compound	space group	theory	net magnetization [μB/atom]
orthorhombic CaO<sub>6</sub>SrTi<sub>2</sub>	Cmcm, no. 63	DFT-r2SCAN	0.00
trigonal Cl<sub>6</sub>Mg<sub>2</sub>Sr	P-31m, no. 162	r2SCAN+rVV10	0.00
orthorhombic Nb<sub>2</sub>O<sub>7</sub>Ra<sub>2</sub>	Cmcm, no. 63	DFT-HSE06	0.00
RbPO3	Pnma	DFT-HSE06	0.00
trigonal GaGeMo	P3<sub>2</sub>12, no. 153	DFT-r2SCAN	0.00
triclinic Ba<sub>7</sub>BiNb<sub>4</sub>O<sub>24</sub>V<sub>4</sub>	P1, no. 1	DFT-HSE06	0.12
Ti3Pd12Cd	P4/mmm	DFT-r2SCAN	0.00
monoclinic Al<sub>16</sub>N<sub>16</sub>O<sub>15</sub>SeZn<sub>16</sub>	Cm, no. 8	r2SCANh	0.00